DFT results

According to r2SCAN+rVV10, AuAg2Te5 in C2/m has a states at Fermi level with spin-orbit coupling of 0.28 per eV per atom.

According to DFT-r2SCAN, Au9Zr in C2/m has a states at Fermi level with spin-orbit coupling of 0.36 per eV per atom.

At the DFT-r2SCAN level, cubic Laves phase Rh2Yb shows a states at Fermi level with spin-orbit coupling of 1.79 per eV per atom.

At the DFT-r2SCAN level, ZnFe4Ta in F-43m shows a states at Fermi level with spin-orbit coupling of 0.46 per eV per atom and a cohesive energy with spin-orbit coupling of 4.56 eV/atom.

According to DFT-r2SCAN, BiInTi4 in Cmmm has a states at Fermi level with spin-orbit coupling of 0.77 per eV per atom.

According to DFT-r2SCAN, Zn6Au6Y in Immm has a states at Fermi level with spin-orbit coupling of 0.31 per eV per atom.

At the r2SCAN+rVV10 level, Pb3Rb5Br12 in P-62m shows a states at Fermi level with spin-orbit coupling of 0.42 per eV per atom.

According to DFT-r2SCAN, SrLaNi2Sb2 in P-3m1 has a states at Fermi level with spin-orbit coupling of 0.33 per eV per atom.

At the r2SCAN+rVV10 level, EuNaFr2I6 in Fm-3m shows a states at Fermi level with spin-orbit coupling of 0.54 per eV per atom.

At the r2SCAN+rVV10 level, MoTa2Te6 in Cm shows a states at Fermi level with spin-orbit coupling of 0.62 per eV per atom.

According to DFT-r2SCAN, GaZn6Ir2 in C2/m has a states at Fermi level with spin-orbit coupling of 0.31 per eV per atom.

At the DFT-r2SCAN level, Al3Ir2La in P6/mmm shows a states at Fermi level with spin-orbit coupling of 0.42 per eV per atom and a cohesive energy with spin-orbit coupling of 5.39 eV/atom.

At the r2SCAN+rVV10 level, ScLa2Sb3 in C2/m shows a states at Fermi level with spin-orbit coupling of 0.13 per eV per atom.

According to r2SCAN+rVV10, Ce2TlS6 in Immm has a states at Fermi level with spin-orbit coupling of 0.53 per eV per atom.

According to DFT-r2SCAN, LaRhPb in P-62m has a states at Fermi level with spin-orbit coupling of 0.83 per eV per atom.

According to DFT-r2SCAN, Sn3Ca9N2 in P-3m1 has a states at Fermi level with spin-orbit coupling of 0.44 per eV per atom.

At the DFT-r2SCAN level, WVB2 in Amm2 shows a states at Fermi level with spin-orbit coupling of 0.42 per eV per atom and a cohesive energy with spin-orbit coupling of 6.84 eV/atom.

According to DFT-r2SCAN, Sn4Zn4Sr3 in Immm has a states at Fermi level with spin-orbit coupling of 0.32 per eV per atom.

According to r2SCAN+rVV10, Y6GeTe3S2 in C2/m has a states at Fermi level with spin-orbit coupling of 0.38 per eV per atom.

At the DFT-r2SCAN level, Pt3CoGe4 in Pm shows a states at Fermi level with spin-orbit coupling of 0.24 per eV per atom.

According to r2SCAN+rVV10, Au2Ca6NS in P2_1/c has a states at Fermi level with spin-orbit coupling of 0.70 per eV per atom.

According to DFT-r2SCAN, Sn3CuPt4Ca2 in P-4m2 has a states at Fermi level with spin-orbit coupling of 0.49 per eV per atom.

At the DFT-r2SCAN level, MgIn15Sn4 in P4/mmm shows a states at Fermi level with spin-orbit coupling of 0.45 per eV per atom.

According to DFT-r2SCAN, AcPd3Au2 in P6/mmm has a states at Fermi level with spin-orbit coupling of 0.34 per eV per atom.